Computed values

clean ruthenium (0001) versus OH-terminated amorphous HfO$_{2}$ (6.7 OH/nm²), initial uptake of tetrakis(tert-butoxo)hafnium after the inhibitor (dimethylamino)trimethylsilane (100 Pa; a full layer wherever it stays), p$_{precursor}$ = 10 Pa by transition-state theory on r2SCAN+rVV10 (no better than guessing on published processes) (remark: this method missed its lab check on sticking probabilities; first steps on ideal surfaces, not a film's selectivity; one patch of a glass that a learned potential made; this approach missed its lab check on selectivity; uptake on HfO2 is rough; uptake on Ru(0001) may be too high) => log10 of the ratio of the uptake rate on Ru(0001) to that on HfO$_{2}$ at 150 °C 4.3, log10 of the ratio of the uptake rate on Ru(0001) to that on HfO$_{2}$ at 250 °C 3.9